Computed values

Task: estimate the HSE06 result for Sn at the Pb position (Sn_Pb) in pyrite-type PbO2 (1 in 16) (remark: doubtful: it includes the strain energy of another functional's geometry).
Answer: substitutional energy -2.51 eV